Computed values

Ti2N in P42/mnm, interstitial Br, most stable site, Br next to 8 Ti and 4 N / r2SCAN / shortest Br-Ti distance 2.34 Å / shortest Br-N distance 2.70 Å / distance of Br from the nearest ideal Ti site 1.93 Å